{"formula": "pristine nickel (111) substrate", "case": "surface Ni atom (bonded to 9 Ni, and to 2 C and Mo of the adsorbate; 0.1 Å above the adsorbate-free surface's top heavy atom) beside reacted Mo(CO)6 (split into C5MoO5 (on Ni) and CO (on Ni)), at a coverage of 1.20/nm²", "xc": "RPBE ΔSCF on r2SCAN+rVV10 geometries", "remark": "its lab check passed, but had no case like this; its calibration, in a metal, may not carry over; other products may be lower; about the mean of a spin-split line", "core-level Ni 2p3/2 binding energy (from the Fermi level, calibrated to one measured line) [eV]": 852.15}